DFT results

YZn2Ga2 [I4/mmm]
functional: HSE06 hybrid DFT
remark: doubtful: differences from other cells or methods may come from unequal k-meshes, smearings or other settings
D(E) averaged from about 0.4 eV below to about 0.4 eV above EF: 0.205 states/eV per atom

CaCo4In6 [I-42m], (100) surface, 9.9 Å film
functional: r2SCAN meta-GGA
vacuum work function: 4.03 eV

orthorhombic divanadium phosphide [Pnma]
functional: r2SCAN meta-GGA
D(E) averaged from about 0.4 eV below to about 0.4 eV above EF: 0.749 states/eV per atom

rhombohedral NaAg₂SbBr₆ [R3], point defect Vac_Ag⁰ (site 2 of 2), 30-atom cell, μi = μi(pure element)
functional: DFT (PBEsol)
defect formation enthalpy ΔHf: 0.45 eV

monoclinic CsNaHgTe₂ [C2/m], point defect Vac_Cs⁰, 30 atoms/cell
functional: DFT (PBEsol)
remark: doubtful: the moment doesn't fit the electron count, so bands are partly filled on this k-mesh
total spin moment ms of the cell: 0.830 μB
largest local spin magnetic moment μ_spin: 0.071 μB

cubic Au₁₂Ge [Im-3], point defect Cu_Au, substitution level 1/24
functional: r2SCAN meta-GGA
substitutional energy: -0.01 eV

hexagonal ZrAgAl (11-20) [P-6m2], film 9.0 angstroms in thickness
functional: HSE06 hybrid DFT
remark: doubtful: it includes the strain energy of another functional's geometry
γ_surf: 1.71 J/m²

rhombohedral Cd₃Zn₂S₂Te₃ (11-20) [R3m], film 4.3 angstroms in thickness
functional: r2SCAN meta-GGA
E_vac − E_VBM: 5.86 eV

monoclinic TiPt₂CuAl₂ [P2/m]
functional: r2SCAN meta-GGA
minimum atomic pair distance r_min: 2.332 angstrom

tetragonal CoNi₂Cu₂Al₅ [P4mm]
functional: r2SCAN meta-GGA
total magnetic moment per atom: 0.08 μ_B/atom

trigonal mercury monoxide [P3₂21], point defect Pd_Hg, substitution level 1/12
functional: DFT-LDA
remark: doubtful: it includes the strain energy of another functional's geometry
substitutional energy: 0.95 eV

triclinic MoCo₃SiGe₃ [P1]
functional: PET-OMat-S (machine-learned potential)
polycrystalline shear wave velocity: 2.905 km s⁻¹
ΘD (elastic): 409.0 K

tetragonal Co₂Pt (001) [I4₁/amd], film 21.9 angstroms in thickness
functional: N12
total magnetic moment per atom: 1.27 μ_B/atom

orthorhombic chromium antimony triselenide [Pnma], point defect Hg_Sb, substitution level 1/8
functional: DFT (PBEsol)
substitutional energy: 0.97 eV

chalcopyrite AgInSe2 [I-42d]
functional: HSE06 hybrid DFT
E_form: -0.56 eV atom⁻¹
expt.: formation enthalpy -241.8 kJ/mol

hexagonal BaZnGa (11-20) [P6₃/mmc], film 8.7 angstroms in thickness
functional: r2SCAN meta-GGA
theoretical energy band gap: 0.00 eV